DFT results

* TaTiSi2As2 in P4mm, tetragonal, in the unit cell of TaVSi2As2: DFT-r2SCAN phonon-induced electrical resistivity parallel to the basal plane at 300 K 16.15 uOhm cm, c-axis ρ_e-ph at 300 K 73.24 uOhm cm, λ_e-ph 0.335, average distance an electron travels between collisions at 300 K 10.59 nm
* Zr2CoAl8 in P4/mmm: DFT-r2SCAN phonon-induced electrical resistivity parallel to the basal plane at 300 K 11.33 uOhm cm, c-axis ρ_e-ph at 300 K 33.22 uOhm cm, λ_e-ph 0.277, average distance an electron travels between collisions at 300 K 13.79 nm
* ZrAl2Ge in I4/mmm, tetragonal: DFT-r2SCAN phonon-induced electrical resistivity parallel to the basal plane at 300 K 32.80 uOhm cm, c-axis ρ_e-ph at 300 K 19.91 uOhm cm, λ_e-ph 0.510, average distance an electron travels between collisions at 300 K 5.782 nm
* ZrPt6Al in P4/mmm, tetragonal: DFT-r2SCAN phonon-induced electrical resistivity parallel to the basal plane at 300 K 25.99 uOhm cm, c-axis ρ_e-ph at 300 K 27.29 uOhm cm, λ_e-ph 0.262, average distance an electron travels between collisions at 300 K 7.836 nm